LDA predicts that Y-substituted perovskite SrHfO3 (1 Y_Hf + 1 H_i per 8 f.u.) (lowest arrangement found, stress-free, space group P1, pseudocubic axes a ≤ b ≤ c) (remark: the same calculation in r2SCAN+rVV10 missed its lab check) has a soft-mode dielectric strength normalised to the sum over all polar phonons (E ∥ b) of 0.10.